| compound | symmetry | theory | density of states within about 0.4 eV of the Fermi level [states/eV per atom] |
|---|---|---|---|
| triclinic As$_3$GaIn$_3$N | P1, no. 1 | DFT (PBEsol) | 0.117 |
| monoclinic Al$_8$Ir$_3$Rh$_3$ | Pm, no. 6 | DFT-LDA | 0.407 |